r2SCAN+U predicts that Sc3TiO6 in #2 has a depth of the other spin channel's band edge below the valence band maximum of 3.27 eV and an absolute difference between majority- and minority-spin CBM energies of 0.18 eV.